Computed values

B6RhY2 (Pbam) | r2SCAN | average interband ε₂ between 800 and 2500 nm 20
La4P2SeTe (P2/m) | r2SCAN+rVV10 | average atomic basin volume of lanthanum from Bader analysis 23.2 Å³ | average atomic basin volume of phosphorus from Bader analysis 32.7 Å³ | average atomic basin volume of tellurium from Bader analysis 40.5 Å³ | average atomic basin volume of selenium from Bader analysis 35.1 Å³
bismuth orthovanadate (BiVO4) (C2/c) | r2SCAN shifted to the HSE06 gap+SOC | principal refractive index at 589 nm (20° from a) 2.13 | refractive index n along [010] at λ = 589 nm 2.31 | index of refraction at 589 nm for light polarized 38° from the c-axis 2.33 [experiment: refractive index = 2.41 (at 671 nm, least principal value)]
AgAlGe2O6 (C2/c) | r2SCAN | V/N 13.8 Å³ per atom
C4Ca2LaRu (C2/m), 99Ru Mössbauer resonance | r2SCAN | Ru IS vs. Ru metal 0.01 mm/s | quadrupole coupling eQV_zz at the Ru site -1.77 mm/s | V_zz at the Ru nucleus -22.8 ×10²¹ V/m² | Ru-site field-gradient asymmetry parameter 0.11
Na2CuSnBr6 (R3) | r2SCAN+rVV10 | computed bandgap 0.00 eV
CaGe2O6Sr (C2/c) | r2SCAN | average atomic basin volume of strontium from Bader analysis 16.2 Å³ | average atomic basin volume of calcium from Bader analysis 12.5 Å³ | average atomic basin volume of germanium from Bader analysis 8.3 Å³ | average atomic basin volume of oxygen from Bader analysis 16.3 Å³
Li4S4Sb (Cmcm) | r2SCAN | V/N 20.3 Å³ per atom
Cr3Ir2Rh3 (Immm) | r2SCAN | worst-axis resistivity scaling figure of merit ρ_0 × λ 13.6 ×10⁻¹⁶ Ω m² | transport spin polarization P_t 11 %
Ca3LaRh8 (R3m) | r2SCAN | ε_2^inter(3 eV) 13 | ε_2^inter(5 eV) 6.5
Au2S4SnSr (I222) | r2SCAN+rVV10 | elastic stiffness constant C11 76.1 GPa | elastic stiffness constant C12 17.7 GPa | elastic stiffness constant C13 32.5 GPa | elastic stiffness constant C22 56.4 GPa | elastic stiffness constant C23 21.8 GPa | elastic stiffness constant C33 36.0 GPa
CsGa2H8Rb (R-3m) | r2SCAN shifted to the HSE06 gap | direct-transition absorption onset at α = 1 × 10⁴ cm⁻¹ 5.96 eV | computed energy difference ΔE (absorption onset minus band gap) 0.27 eV | direct-transition absorption onset at α = 10 × 10⁴ cm⁻¹ 6.11 eV | direct optical absorption coefficient α at λ = 589 nm 0.00 per μm | ideal solar conversion efficiency of a 0.5 micron thick PV cell without phonon-assisted absorption 0.0 %
C7H7NO2 (P21) | HSE06 | computed bandgap 4.83 eV
C8H6O6Pb (P-1) | r2SCAN+rVV10 | modulus of elasticity in shear 15.3 GPa | Young's modulus 39.6 GPa | lateral contraction ratio ν 0.30 | mass per unit volume 3.30 g/cm³ | incompressibility K 26.4 GPa | universal elastic anisotropy index 4.0
rhodium(III) phosphate (RhPO4) (Imma) | r2SCAN+SOC | SOC-induced valence-band spin splitting 0.00 meV | k-linear spin-splitting coefficient of the valence band 0.00 eV Å | energy separation of the spin-split conduction bands 0.00 meV | SOC-induced spin-splitting parameter α (conduction band) 0.00 eV Å
Cu8HfMg3 (P3m1) | r2SCAN | hyperbolic window width 0.00 eV | average interband ε₂ between 800 and 2500 nm 63
Sm3Zn11 (Immm) | r2SCAN | heat of formation -0.38 eV atom⁻¹
Al3Sb3Ti4Zr6 (P-62m) | r2SCAN | Zr 4d PDOS at E_F (states/eV/Zr atom) 0.59 | Ti 3d PDOS at E_F (states/eV/Ti atom) 0.97 | Al 3p PDOS at E_F (states/eV/Al atom) 0.085 | Sb 5s PDOS at E_F (states/eV/Sb atom) 0.004 | Sb 5p PDOS at E_F (states/eV/Sb atom) 0.057
HNa4O5V (Pnma) | r2SCAN | V/N 12.4 Å³ per atom
CuPtS4 (C2/c) | r2SCAN+rVV10 | V/N 21.7 Å³ per atom
Fe4Ge6Sc (Fmm2) | r2SCAN | V_zz at the Sc nucleus 4.45 ×10²¹ V/m² | Sc-site field-gradient asymmetry parameter 0.55 | magnitude of the Sc quadrupole coupling constant 23.7 MHz | maximum scandium nuclear quadrupole resonance (NQR) frequency 4.92 MHz
Co8Ir (I4/mmm) | r2SCAN | electron occupation of the 3d subshell per cobalt atom 7.7 | occupied Co 3d band center relative to the Fermi level -2.95 eV | electron occupation of the 5d subshell per iridium atom 8.1 | occupied Ir 5d band center relative to the Fermi level -3.67 eV
C7H8BBrO3 (P-1) | r2SCAN+rVV10 shifted to the HSE06 gap | refractive index extrapolated to infinite wavelength 1.74 | high-frequency dielectric constant 3.03 | n(589 nm) 1.78 | birefringence Δn at long wavelengths 0.393 | birefringence (λ = 589 nm) 0.437 | V-number 23
BaPdTe (P-6m2) | r2SCAN+rVV10 | B/G ratio 2.04 | longitudinal sound velocity v_L 3.66 km/s | shear sound velocity 2.00 km/s | Debye-averaged speed of sound 2.23 km/s | characteristic Debye temperature Θ 216 K | glass limit of κ_lat 0.45 W m⁻¹ K⁻¹
H4NO2Sb (P21/c) | r2SCAN+rVV10 | average atomic basin volume of nitrogen from Bader analysis 16.1 Å³ | average atomic basin volume of hydrogen from Bader analysis 2.3 Å³ | average atomic basin volume of antimony from Bader analysis 22.8 Å³ | average atomic basin volume of oxygen from Bader analysis 15.7 Å³
C7H13BF3N (P21/m) | r2SCAN+rVV10 | electron mass parallel to the b-axis 0.81 mₑ | m_e* (3° from c*) 0.88 mₑ | effective mass m_n* for electrons 3° away from the a axis 0.99 mₑ
Sc4Ni3Si (Pmm2) | r2SCAN | modulus of elasticity in shear 28.7 GPa | Young's modulus 78.7 GPa | lateral contraction ratio ν 0.37 | mass per unit volume 4.72 g/cm³ | incompressibility K 96.2 GPa | universal elastic anisotropy index 1.6
La3MgSc (C2/m) | r2SCAN | heat of formation 0.04 eV atom⁻¹
Cs2K2O4Os (C2/m) | HSE06 | computed smallest direct gap 2.01 eV
BaCa4Zn2 (Cmmm) | r2SCAN | magnitude of the Zn quadrupole coupling constant 3.26 MHz | maximum zinc nuclear quadrupole resonance (NQR) frequency 0.978 MHz
Rb2O2H2SeCl4 (Cmc21) | r2SCAN shifted to the HSE06 gap | direct-transition absorption onset at α = 1 × 10⁴ cm⁻¹ 4.08 eV | computed energy difference ΔE (absorption onset minus band gap) 0.29 eV | direct-transition absorption onset at α = 10 × 10⁴ cm⁻¹ 4.11 eV | direct optical absorption coefficient α at λ = 589 nm 0.00 per μm | ideal solar conversion efficiency of a 0.5 micron thick PV cell without phonon-assisted absorption 0.0 %
Bi2CrSe6Tl3 (C2/m) | r2SCAN+rVV10 | V/N 27.3 Å³ per atom